Computed values

crystal  symmetry  method  remark  result
LaMgAu2Zn2  P-3m1  r²SCAN  -  density of states at the Fermi level with spin-orbit coupling 0.58 per eV per atom
ordered Hf0.5Ti0.5B2  Immm, #71  r²SCAN  -  average interband contribution to Im(ε) in the 800–2500 nm range 33
ZrIBr2  Ama2  r2SCAN+rVV10 shifted to the HSE06 gap  -  index of refraction along a at a wavelength of 589 nm 0.30; b-axis refractive index at 589 nm 2.16; n (E ∥ c, λ = 589 nm) 2.22
terbium thiophosphate  I41/acd, #142  r²SCAN  4f levels left out  calculated direct band gap 2.60 eV
Sr2BiAlO6  P21/c, #14  HSE  -  calculated bandgap 2.4 eV
TlEuS2  R-3m  r2SCAN+rVV10  -  d(log moment)/d(log volume) 0.10; bulk modulus 44.5 GPa
RbAgLa2Br8  P2/m, #10  r2SCAN+rVV10  -  electron effective mass m* 26.00 m_0
ScCuSn  P63mc  r²SCAN  -  perceptual lightness L* 78; colour parameter a* 3; b* value 7; C* (CIELAB color) 8
Ra2EuNbO6  Fm-3m  r²SCAN  -  nearest-neighbour Nb–O distance 2.00 Å; nearest-neighbour Eu–O distance 2.30 Å; nearest-neighbour Ra–O distance 3.05 Å
fluorosulfonic acid  P212121, #19  r2SCAN+rVV10  -  bandgap pressure coefficient αP 96.8 meV/GPa; calculated volume deformation potential of the band gap aV -1.21 eV; calculated change in the smallest direct energy gap per unit volumetric strain -1.21 eV; bulk modulus 12.6 GPa
C4HF3N2O  P21/c, #14  r2SCAN+rVV10  -  electron effective mass m* 4.00 m_0
Mn2Cu4InSn  R-3m, #166  r²SCAN  -  spectral width of the hyperbolic regime 0.00 eV; average interband contribution to Im(ε) in the 800–2500 nm range 12